| crystal | space group | functional | remark | result |
|---|---|---|---|---|
| TlSr2YCu2O7 | No. 123 | r2SCAN+U | - | enthalpy of formation -2.17 eV atom⁻¹ |
| CuRuTeO6 | C2/c | r2SCAN+U | - | nearest-neighbour Ru–O distance 1.93 Å; nearest-neighbour Te–O distance 1.94 Å; nearest-neighbour Cu–O distance 2.03 Å |
| CsDyMgTe3 | No. 63 | r2SCAN+rVV10 | - | effective mass of electrons 0.51 m_0 |
| Sr2ZnAs2 | No. 36 | r2SCAN + spin-orbit coupling | - | valence-band split-off energy 0.22 eV; valence-band spin splitting 0.00 meV; valence-band spin-splitting coefficient α 0.14 eV Å; spin splitting ΔCB 0.00 meV; linear spin-splitting coefficient of the conduction band 0.12 eV Å |
| SrLaN4 | No. 5 | r2SCAN | - | 46 component of the elastic stiffness tensor in Voigt notation 23.5 GPa |
| Mg7Pt2Au2 | No. 44 | r2SCAN | metallic, and in good metals electrons carry most of the heat | Pugh's ductility index (B/G) 2.56; P-wave velocity VP 3.84 km s⁻¹; transverse sound velocity 1.95 km s⁻¹; vm 2.18 km s⁻¹; θD 247 K; κph,min 0.62 W/(m·K) |
| Li2CeMgSe4 | No. 10 | HSE06 | - | calculated min. direct gap 1.69 eV; calculated electronic band gap Eg with SOC included 1.56 eV; calculated minimum direct band gap with spin-orbit coupling 1.56 eV |
| SrCa2GeO | No. 123 | r2SCAN | - | solar energy absorption of an opaque layer 65 %; light transmittance τv of a 10 nm layer 42 %; width of the hyperbolic region 0.00 eV; average interband ε₂ between 800 and 2500 nm 7.0 |
| LuB2C2 | No. 127 | r2SCAN | - | compression modulus 193 GPa |
| coronene (C24H12) | - | r2SCAN+rVV10 | - | nearest-neighbour C–H distance 1.08 Å; distance between nearest carbon atoms 1.37 Å |
| C6H15NO4 | No. 5 | r2SCAN+rVV10 | elastically unstable | 11 component of the elastic stiffness tensor in Voigt notation 36.4 GPa; 12 component of the elastic stiffness tensor in Voigt notation 16.0 GPa; 13 component of the elastic stiffness tensor in Voigt notation 8.9 GPa; 22 component of the elastic stiffness tensor in Voigt notation 34.1 GPa; 23 component of the elastic stiffness tensor in Voigt notation 9.6 GPa; 33 component of the elastic stiffness tensor in Voigt notation 22.4 GPa |
| C3H5N3O4S | No. 2 | r2SCAN + spin-orbit coupling | - | valence-band spin splitting 0.00 meV; valence-band spin-splitting coefficient α 0.00 eV Å; spin splitting ΔCB 0.00 meV; linear spin-splitting coefficient of the conduction band 0.00 eV Å |
| ordered Ba0.25Sr0.75ZrO3 | No. 6 | r2SCAN | - | calculated band gap 4.12 eV |
| BaCoP | Cmce | r2SCAN | - | volume per atom 22.5 A^3/atom |
| NaMnScTe3 | Cmcm | r2SCAN+rVV10 | - | DOS effective mass md* of the conduction band 1.9 m_0; effective density of states at the conduction band edge at 300 K 6.5e+19 per cm³; ΔE to next CB (same spin) 0.00 eV; valence-band hole effective mass 1.0 m_0; density of states effective mass of holes 2.3 m_0; 300 K effective density of valence-band states NV 9e+19 per cm³ |
| KEuGe2O6 | C2/c | r2SCAN | - | 300 K effective density of valence-band states NV 6.8e+20 per cm³; ΔE to next VB (same spin) 0.00 eV; energy offset to the valence-band maximum of the other spin channel 0.64 eV |
| Hf2MoZn | No. 123 | r2SCAN | - | mean Bader effective charge QB of Hf 1.11 e; mean Bader effective charge QB of Mo -1.21 e; mean Bader effective charge QB of Zn -1.01 e |
| Cr2(SO4)3 | No. 148 | r2SCAN+U | - | band gap pressure coefficient 52.5 meV/GPa; calculated band-gap deformation potential dE_g/d ln V -3.35 eV; calculated direct band gap deformation potential ∂Eg,dir/∂ln V -3.37 eV; slope of ln(magnetic moment) vs. ln(volume) 0.01; hydrostatic bulk modulus 63.8 GPa |
| Sc3Ni2Ge3 | No. 63 | r2SCAN | - | imaginary part of the dielectric constant due to interband transitions at 3 eV 14; imaginary part of the dielectric constant due to interband transitions at 5 eV 10 |
| LaHfCuAs3 | No. 11 | r2SCAN | - | Drude plasma frequency 2.42 eV; root mean square (RMS) electron velocity on the Fermi surface 3.69 ×10⁵ m/s; ρ0λ product 33.2 ×10⁻¹⁶ Ω m²; smallest principal plasma frequency 1.76 eV; largest principal value of ωp 3.03 eV; product of resistivity and electron mean free path along the most favourable axis 20.7 ×10⁻¹⁶ Ω m² |
| CsLi2BS3 | Pnma | r2SCAN shifted to the HSE06 gap | - | direct absorption edge (α = 1 μm⁻¹) 4.36 eV; calculated absorption onset energy minus bandgap 0.22 eV; direct absorption edge (α = 10 μm⁻¹) 4.64 eV; coefficient of direct absorption for 589 nm light 0.00 per μm; ideal solar cell efficiency η (thickness L = 0.5 μm, direct absorption) 0.0 % |
| La2Pd4Al3Ge | No. 115 | r2SCAN | - | width of the hyperbolic region 0.00 eV; average interband ε₂ between 800 and 2500 nm 43 |
| YPdTl | No. 189 | r2SCAN | - | nearest-neighbour Pd–Tl distance 2.81 Å; nearest-neighbour Y–Pd distance 3.04 Å |
| La3RuPd2 | Cmmm | r2SCAN | - | width of the hyperbolic region 0.00 eV; average interband ε₂ between 800 and 2500 nm 34 |